Simulation summary

Task: estimate the HISS+SOC result for Sc4RuPd2Zn (R-3m).
Answer: mean density of states in a window of roughly ±0.2 eV centred on E_F 0.409 states/eV per atom

Q: What does DFT-r2SCAN give for MgSc₂Fe (No. 123) (biaxially strained by +2% in the (001) plane, cell otherwise fixed)?
A: The mean density of states in a window of roughly ±0.2 eV centred on E_F is 0.345 states/eV per atom, the ΔE vs. the undeformed cell is 9.191 meV/atom and the mean in-plane stress σ_∥ (positive = tensile) is 3.635 GPa.

Task: estimate the r2SCAN-L result for HfCoNiSi3 (R3m).
Answer: mean density of states in a window of roughly ±0.2 eV centred on E_F 0.330 states/eV per atom

Task: estimate the DFT-r2SCAN result for Hf₂FeCu₃Al₂ (No. 156).
Answer: mean density of states in a window of roughly ±0.2 eV centred on E_F 0.696 states/eV per atom

Task: estimate the DFT-HSE06 result for Nb₆FeSb₂ (No. 189) (lattice parameters set to Nb₆FeBi₂ values).
Answer: mean density of states in a window of roughly ±0.2 eV centred on E_F 0.526 states/eV per atom

Task: estimate the HSEsol result for Y₂Ir₄InGe₃ (No. 115).
Answer: mean density of states in a window of roughly ±0.2 eV centred on E_F 0.457 states/eV per atom

Q: What does DFT-PBEsol give for Mg₄ZrAg₅ (No. 123)?
A: The mean density of states in a window of roughly ±0.2 eV centred on E_F is 0.472 states/eV per atom.

Q: What does DFT-HSE06 give for CdSn4S2Te3 (I4/mmm)?
A: The mean density of states in a window of roughly ±0.2 eV centred on E_F is 0.182 states/eV per atom.

Q: What does DFT-r2SCAN give for TaNbCo₃Al₃ (No. 99) (ε_biax = +2% in the (001) plane) (remark: doubtful: the average over energy may be far from the value at the Fermi level itself, and can even change the other way)?
A: The mean density of states in a window of roughly ±0.2 eV centred on E_F is 0.810 states/eV per atom.

Task: estimate the mBEEF result for WRu3 (Imm2).
Answer: mean density of states in a window of roughly ±0.2 eV centred on E_F 0.765 states/eV per atom and Fermi-surface average of v_F 5.052 10⁵ m/s

Task: estimate the DFT-r2SCAN result for ZnTi₄In₅ (No. 123).
Answer: mean density of states in a window of roughly ±0.2 eV centred on E_F 0.708 states/eV per atom

Q: What does PBEsol+SOC give for FeCo₃Si₂ (No. 12) (external pressure of 10 GPa)?
A: The mean density of states in a window of roughly ±0.2 eV centred on E_F is 0.846 states/eV per atom, the maximum site-projected spin moment is 2.235 μB and the magnitude of the largest atomic orbital magnetic moment is 0.066 μB.

Q: What does DFT-HSE06 give for Li₈Ag (No. 139)?
A: The mean density of states in a window of roughly ±0.2 eV centred on E_F is 0.382 states/eV per atom.

Q: What does DFT (LDA) give for B2 PtZr?
A: The mean density of states in a window of roughly ±0.2 eV centred on E_F is 1.049 states/eV per atom and the Fermi-surface average of v_F is 5.420 10⁵ m/s.

Q: What does r2SCAN+SOC give for CuSnBi (No. 166) (external pressure of 3 GPa) (remark: doubtful)?
A: The mean density of states in a window of roughly ±0.2 eV centred on E_F is 0.415 states/eV per atom.

Task: estimate the r2SCAN+SOC result for Ta₃Ti₃In₂ (No. 107).
Answer: mean density of states in a window of roughly ±0.2 eV centred on E_F 0.732 states/eV per atom

Q: What does DFT-PBEsol give for BaZrN2 (R-3m) (-0.8% biaxial strain in the (10-10) plane) (remark: doubtful: the average over energy may be far from the value at the Fermi level itself, and can even change the other way)?
A: The mean density of states in a window of roughly ±0.2 eV centred on E_F is 0.183 states/eV per atom.

Task: estimate the DFT-HSE06 result for WPtNi2Ge2 (P4mm).
Answer: mean density of states in a window of roughly ±0.2 eV centred on E_F 0.395 states/eV per atom

Q: What does AM05 give for SrAu₃Ni₂ (No. 191)?
A: The mean density of states in a window of roughly ±0.2 eV centred on E_F is 0.618 states/eV per atom, the spin polarization P close to the Fermi level is -11.71 % and the maximum site-projected spin moment is 0.090 μB.

Task: estimate the DFT-r2SCAN result for TiNb₄ (No. 12) (-1.6% uniaxial strain parallel to [100]).
Answer: mean density of states in a window of roughly ±0.2 eV centred on E_F 1.410 states/eV per atom, ΔE vs. the undeformed cell 2.012 meV/atom and uniaxial stress (+ tensile, − compressive) -1.941 GPa

Task: estimate the DFT (LDA) result for Cr6InSi (Pm-3) (+2% biaxial strain in the (001) plane, other dimensions held).
Answer: mean density of states in a window of roughly ±0.2 eV centred on E_F 0.719 states/eV per atom

Task: estimate the DFT-PBEsol result for Zr3TiAs4 (P3m1) (at 5 GPa).
Answer: mean density of states in a window of roughly ±0.2 eV centred on E_F 0.314 states/eV per atom

Task: estimate the r2SCAN+D3(BJ) result for SnZrSe₂Te₂ (No. 8) (biaxially strained by -3.6% in the (100) plane, cell otherwise fixed).
Answer: mean density of states in a window of roughly ±0.2 eV centred on E_F 0.237 states/eV per atom, ΔE vs. the undeformed cell 27.72 meV/atom and mean in-plane stress σ_∥ (positive = tensile) -4.433 GPa

Q: What does DFT-r2SCAN give for NbZr₂SiC₄ (No. 156) (lattice parameters set to NbTi₂SiC₄ values)?
A: The mean density of states in a window of roughly ±0.2 eV centred on E_F is 0.311 states/eV per atom.